First-principles data

[DFT (r2SCAN)] Σ9(221)[1-10] STGB in CsCl-type RuAl with W substituted for Al, segregant areal density 1.25 nm^-2 (remark: the solute's site lies off the boundary plane): d_min(W-Ru) = 2.50 Å, d_min(W-Al) = 2.83 Å, Bader charge of the W solute = 0.80 e, change in grain boundary normal expansion with respect to the clean boundary = 0.04 Å